First-principles data

Compound  Symmetry  System  Method  Remark  Result
NbW3CN3  P3m1  -  r2SCAN meta-GGA  -  formation energy -0.42 eV atom⁻¹
CuNiYLa  Amm2  -  DFT (PBEsol)  -  longitudinal sound speed in the polycrystalline material 3.661 km/s; transverse wave speed cT in a polycrystalline solid 1.689 km/s; θD from elastic constants 204.0 K
BiMgO3  R-3  -  DFT-LDA  doubtful  average high-frequency dielectric constant 6.727; mean long-wavelength refractive index 2.594
Cd3Be2Se5  R3m  -  TASK  -  electron effective mass m* 0.21 m_0
InCuTi  P63mc  at the lattice parameters of HfCuIn  WC  -  density of states within about 0.2 eV of the Fermi energy 0.465 states/eV per atom
SrN6  Fddd  at 5 GPa  DFT (PBEsol)  without LO-TO splitting  highest optical phonon frequency at Γ 2204 1/cm
Sn2InPtBa  Imm2  biaxial ε∥ = +1.6%, (001) plane  PET-OMAD-S (machine-learned potential)  -  softest optical mode frequency at q = 0 (negative if unstable) 49.35 1/cm
InSn3Au2  P-6m2  -  vdW-DF-cx  -  density of states within about 0.2 eV of the Fermi energy 0.505 states/eV per atom
Cd2AgCuBa2S5  Cm  (001) in-plane biaxial strain of +2.25%, no out-of-plane cell relaxation  DFT (PBEsol)  -  softest optical mode frequency at q = 0 (negative if unstable) 36.97 1/cm
L12 CrPd3  Pm-3m  -1.5% uniaxial strain along [001]  r2SCAN meta-GGA  -  density of states within about 0.4 eV of the Fermi energy 1.105 states/eV per atom; ω_max(Γ) of the simulation cell 243.0 1/cm; highest spin magnetic moment among all atomic sites 3.564 Bohr magnetons; E_strain 0.969 meV per atom; uniaxial tensile stress (negative in compression) -1.378 GPa
AlGa2P2As  I-4m2  (001) in-plane biaxial strain of -2.25%, no out-of-plane cell relaxation  DFT-LDA  -  E_strain 13.76 meV per atom; average of the two in-plane principal stresses (tension taken as positive) -4.872 GPa
Cs2MgCl4  I4/mmm  -  r2SCAN meta-GGA  -  softest optical mode frequency at q = 0 (negative if unstable) 49.68 1/cm; lattice thermal conductivity at 300 K, averaged over x, y and z 1.189 W/m-K; basal-plane (⊥ c) lattice thermal conductivity at T = 300 K 1.410 W/m-K; phonon thermal conductivity along the c-axis at 300 K 0.747 W/m-K; isotopically pure lattice thermal conductivity κ_pure at 300 K, averaged over x, y and z 1.198 W/m-K
GeSi3  Cc  +3% uniaxial strain along [100]  r2SCAN meta-GGA  -  lattice parameter a 9.778 Å; cell length b 6.683 Å; c 6.802 Å; density 3.372 g/cm^3; average nearest-neighbor distance 2.349 Å; shortest bond length from Si to its first coordination sphere 2.318 Å
Ru2GaAl  P4/mmm  -  MACE-MPA-0 (machine-learned potential)  -  bulk modulus 192 GPa
HgSb2Se2Cl2  C2/m  +2.4% biaxial strain in the (001) plane, other dimensions held  DFT (PBEsol)  -  softest optical mode frequency at q = 0 (negative if unstable) 14.59 1/cm
PbGe3C2  P3m1  at 5 GPa  r2SCAN meta-GGA  doubtful  density of states within about 0.2 eV of the Fermi energy 0.110 states/eV per atom
Ba4As2HBr  R-3m  (0001) in-plane biaxial strain of +3%, no out-of-plane cell relaxation  HSE06 hybrid DFT  -  calculated bandgap 2.07 eV
La2PSe  R-3m  -  r2SCAN+D3(BJ)-ATM  -  density of states within about 0.2 eV of the Fermi energy 0.386 states/eV per atom; ⟨vF⟩ 6.161 10⁵ m/s
RhV  Cmmm  -  HSE06 hybrid DFT  without LO-TO splitting  highest optical phonon frequency at Γ 367 1/cm
Ga4Co2Fe  I4/mmm  -  BEEF-vdW  -  formation energy -0.17 eV atom⁻¹
CsK2OI  P4/mmm  -  TM  -  average volume per atom 33.3 Å^3/atom
NiIrRu2  Pmm2  -  r2SCAN meta-GGA  -  density 14.45 g/cm^3; average nearest-neighbor distance 2.576 Å; lattice parameter a 2.669 Å; cell length b 3.710 Å; c 5.257 Å; average distance from the Ir site to its 12 nearest neighbors 2.646 Å
InAl4As2Sb3  Cm  +2% uniaxial strain along [010]  r2SCAN meta-GGA  without LO-TO splitting  highest optical phonon frequency at Γ 339 1/cm
fluorite-type NiSi2  -  biaxial ε∥ = +2.25%, (110) plane  r2SCAN meta-GGA  without LO-TO splitting  highest optical phonon frequency at Γ 336 1/cm
NiMoTi  Fmmm  -  r2SCAN meta-GGA  -  density of states within about 0.2 eV of the Fermi energy 0.971 states/eV per atom; free-carrier plasma energy averaged over all directions 3.642 eV; ρ0λ averaged over transport directions 10.90 10⁻¹⁶ Ω m²
Cu2Mg2Eu3P4  P-3m1  -  HSE12s  -  softest optical mode frequency at q = 0 (negative if unstable) 54.67 1/cm
Mg2CdN2  I4/mmm  -  rev-vdW-DF2  doubtful: it includes the strain energy of another functional's geometry  formation energy -0.40 eV atom⁻¹
9R-BaSiO3  -  -  HSE06 hybrid DFT  -  calculated bandgap 5.32 eV
GaAsTe2  R-3m  -  MS0  -  reflectance at 589 nm 82.85 %; 589 nm refractive index 2.208; extinction coefficient at 589 nm 6.419; 193 nm refractive index 1.567; extinction coefficient at 193 nm 1.678
Al3MoY4  I4/mmm  at the lattice parameters of Sc4MoAl3  OFR2  -  density of states within about 0.2 eV of the Fermi energy 0.634 states/eV per atom
Cu2NiLa  R-3m  -  SevenNet-0 (machine-learned potential)  -  Hill shear modulus 26.61 GPa; aggregate Young's modulus Y (VRH) 72.44 GPa; elastic stiffness constant C11 154.5 GPa; elastic stiffness constant C12 82.01 GPa; elastic stiffness constant C13 54.92 GPa; elastic stiffness constant C33 111.1 GPa
Zr3InN  Pm-3m  -  HSE06 hybrid DFT  -  elastic stiffness constant C11 38.21 GPa; elastic stiffness constant C12 205.5 GPa; elastic stiffness constant C44 -5.90 GPa